CaGa4O7 (space group C2/c), V substituting for Ga (site 2 of 2), 1 in 8 by PBEsol+SOC -> total magnetization of the cell 1.945 Bohr magnetons, largest local spin magnetic moment μ_spin 1.699 Bohr magnetons, magnitude of the largest atomic orbital magnetic moment 0.051 Bohr magnetons
tetragonal V2CoK2O7 (space group #113), substitutional N on the O site (next to 2 V), site fraction 1/14 by r²SCAN+rVV10 -> total magnetization of the cell 7 Bohr magnetons, largest local spin magnetic moment μ_spin 2.698 Bohr magnetons
orthorhombic Al7GaAs8 (space group #38), neutral As vacancy (site 3 of 5), 64-atom supercell by DFT (LDA) -> total magnetization of the cell 0.990 Bohr magnetons, largest local spin magnetic moment μ_spin 0.048 Bohr magnetons
monoclinic Ga2Cd3GeO8 (space group #8), neutral Cd vacancy (site 3 of 3), 28-atom supercell by DFT (LDA) -> total magnetization of the cell 2 Bohr magnetons, largest local spin magnetic moment μ_spin 0.537 Bohr magnetons
rhombohedral NbScMg2O6 (space group #146), substitutional P on the O site (site 1 of 2), site fraction 1/24 by MS0 -> total magnetization of the cell 1 Bohr magnetons, largest local spin magnetic moment μ_spin 0.337 Bohr magnetons
rhombohedral InScRb2Br6 (space group #148), neutral In self-interstitial, 30-atom supercell by r²SCAN+rVV10 -> total magnetization of the cell 1 Bohr magnetons, largest local spin magnetic moment μ_spin 0.185 Bohr magnetons
tetragonal Cu2CaO2 (space group #141), substitutional Co on the Cu site, Co doping level: 25% by optB88-vdW -> total magnetization of the cell 2 Bohr magnetons, largest local spin magnetic moment μ_spin 1.786 Bohr magnetons
monoclinic Li3NaCs2As2 (space group #6), substitutional Hg on the Na site, site fraction 1/4 by mBEEF -> total magnetization of the cell 1.002 Bohr magnetons, largest local spin magnetic moment μ_spin 0.122 Bohr magnetons
trigonal Ni2Co7Fe (space group #156), substitutional Zn on the Co site (site 3 of 7), Zn doping level: 14.3% by AM05 (remark: doubtful) -> total magnetization of the cell 13.15 Bohr magnetons
monoclinic Al3Ga4InN8 (space group #8), substitutional Mg on the Al site (site 3 of 3), site fraction 1/9 by hybrid DFT (HSE06) (remark: doubtful) -> total magnetization of the cell 0.252 Bohr magnetons, largest local spin magnetic moment μ_spin 0.077 Bohr magnetons
orthorhombic Zn5Mg2O7 (space group #44), neutral Zn vacancy (site 1 of 3), 28-atom supercell by MS-PBEl -> total magnetization of the cell 2 Bohr magnetons, largest local spin magnetic moment μ_spin 0.351 Bohr magnetons
tetragonal WO3 (space group P4/ncc), Ni substituting for W, 25% Ni by DFT (LDA) -> total magnetization of the cell 2.067 Bohr magnetons, largest local spin magnetic moment μ_spin 0.590 Bohr magnetons
trigonal VBaKF6 (space group #156), neutral K self-interstitial, 27-atom supercell by DFT (PBEsol) -> total magnetization of the cell 7 Bohr magnetons, largest local spin magnetic moment μ_spin 1.910 Bohr magnetons
monoclinic WSnO5 (space group #5), substitutional In on the Sn site, site fraction 1/4 by optB86b-vdW -> total magnetization of the cell 1.001 Bohr magnetons, largest local spin magnetic moment μ_spin 0.578 Bohr magnetons
wurtzite-stannite Cu2MgSiS4, substitutional Nb on the Cu site, site fraction 1/8 by OFR2 -> total magnetization of the cell 4 Bohr magnetons, largest local spin magnetic moment μ_spin 2.041 Bohr magnetons
PbIn2F4, neutral Pb vacancy in a sheet, 28-atom supercell by DFT (r2SCAN) (remark: doubtful) -> total magnetization of the cell 0.000 Bohr magnetons
MgZn7O8 (space group Cm), neutral Zn vacancy (site 5 of 7), 32-atom cell by rev-vdW-DF2 (remark: doubtful: the moment doesn't fit the electron count, so bands are partly filled on this k-mesh) -> total magnetization of the cell 1.751 Bohr magnetons, largest local spin magnetic moment μ_spin 0.333 Bohr magnetons
tetragonal GaAuSe2 (space group #84), substitutional P on the Se site, site fraction 1/16 by MS0 -> total magnetization of the cell 1 Bohr magnetons, largest local spin magnetic moment μ_spin 0.293 Bohr magnetons
hexagonal CuBa2LiP2 (space group #187), substitutional Cd on the Li site, site fraction 1/4 by DFT (LDA) (remark: doubtful) -> total magnetization of the cell 0.107 Bohr magnetons, largest local spin magnetic moment μ_spin 0.005 Bohr magnetons
monoclinic ThK4O4 (space group #12), neutral O self-interstitial, 27-atom supercell by r²SCAN+rVV10 -> total magnetization of the cell 2 Bohr magnetons, largest local spin magnetic moment μ_spin 0.922 Bohr magnetons
thortveitite-type scandium pyrogermanate, substitutional In on the Ge site, site fraction 1/6 by r²SCAN+D3(BJ)-ATM -> total magnetization of the cell 1 Bohr magnetons, largest local spin magnetic moment μ_spin 0.565 Bohr magnetons
CaAlAsO (space group P63mc), neutral Al interstitial, 32-atom cell by DFT (r2SCAN) (remark: doubtful: the moment doesn't fit the electron count, so bands are partly filled on this k-mesh) -> total magnetization of the cell 0.550 Bohr magnetons, largest local spin magnetic moment μ_spin 0.019 Bohr magnetons
rhombohedral IGZO (InGaZnO4) (space group #160), substitutional Na on the In site, site fraction 1/7 by DFT (PBEsol) -> total magnetization of the cell 2 Bohr magnetons, largest local spin magnetic moment μ_spin 0.146 Bohr magnetons
AlSb (space group F-43m), Ni substituting for Al, 1 in 27 by DFT (LDA) (remark: doubtful: the moment doesn't fit the electron count, so bands are partly filled on this k-mesh) -> total magnetization of the cell 1.25 Bohr magnetons, largest local spin magnetic moment μ_spin 0.534 Bohr magnetons
tetragonal MnY2Se4 (space group #141), substitutional I on the Se site, site fraction 1/16 by DFT (PBEsol) (remark: doubtful: the moment doesn't fit the electron count, so bands are partly filled on this k-mesh) -> total magnetization of the cell 19.16 Bohr magnetons, largest local spin magnetic moment μ_spin 4.219 Bohr magnetons
orthorhombic GaFeCaO4 (space group #63), neutral interstitial Li atom, 28-atom supercell by r²SCAN+rVV10 (remark: doubtful) -> total magnetization of the cell 0.420 Bohr magnetons, largest local spin magnetic moment μ_spin 3.813 Bohr magnetons
monoclinic AlB6N7 (space group #5), neutral Al vacancy, 56-atom supercell by DFT (r2SCAN) -> total magnetization of the cell 3 Bohr magnetons, largest local spin magnetic moment μ_spin 0.449 Bohr magnetons
trigonal K2CsBr3 (space group #164), substitutional Se on the Br site (next to 6 K), site fraction 1/12 by r²SCAN+rVV10 -> total magnetization of the cell 1 Bohr magnetons, largest local spin magnetic moment μ_spin 0.813 Bohr magnetons
LiNbO3-type zinc metatitanate, substitutional Si on the Zn site, site fraction 1/8 by DFT (PBEsol) (remark: doubtful: two programs disagree under PBEsol) -> total magnetization of the cell 2 Bohr magnetons, largest local spin magnetic moment μ_spin 0.328 Bohr magnetons
alpha-V2O5 (space group Pmmn), Te substituting for V, 1 in 8 by r²SCAN+rVV10 -> total magnetization of the cell 1 Bohr magnetons, largest local spin magnetic moment μ_spin 0.506 Bohr magnetons
trigonal Al5InP3Sb3 (space group #156), substitutional Zn on the In site, site fraction 1/4 by TPSSh (remark: doubtful) -> total magnetization of the cell 0.000 Bohr magnetons, largest local spin magnetic moment μ_spin 0.000 Bohr magnetons
monoclinic Y2C3N6 (space group #12), substitutional Ag on the Y site, site fraction 1/6 by DFT (PBEsol) (remark: doubtful) -> total magnetization of the cell 0.183 Bohr magnetons, largest local spin magnetic moment μ_spin 0.028 Bohr magnetons